DFT results

formula  space group  system  method  remark  conduction band minimum below the vacuum level [eV]
MgCoO2  Pmn21  (100) surface, 9.8 Å film  PBE0  not the ground state  2.37
GeBiSbTe4  #11  2D sheet, 1L nanosheet  rev-vdW-DF2  -  4.34